Within r²SCAN+D3(BJ), an atomically thin sheet of S4SnTe (Pmn2_1, orthorhombic) (N = 3 layers) is found to have a mean nearest-neighbor separation of 2.594 Å, a thickness between the outermost atoms of 14.97 Å and an average interlayer distance d of 5.964 Å.
Within r²SCAN, the (110) surface of VCo4Al5 (P4/mmm) (7.9 Å film) is found to have a mean nearest-neighbor separation of 2.414 Å, a film thickness t from the outermost nuclear positions of 6.222 Å and a minimum distance between any two atoms of 2.371 Å.
Within r²SCAN, Ga2LaPd2Sc(10-10) (P-3m1, trigonal) (15.4 Å thick layer) is found to have a mean nearest-neighbor separation of 2.693 Å, a film thickness t from the outermost nuclear positions of 14.04 Å and a minimum distance between any two atoms of 2.461 Å.
Within r²SCAN, the (10-11) surface of V4C3 (R-3m) (5.0 Å film) is found to have a mean nearest-neighbor separation of 1.925 Å, a film thickness t from the outermost nuclear positions of 4.731 Å and a minimum distance between any two atoms of 1.867 Å.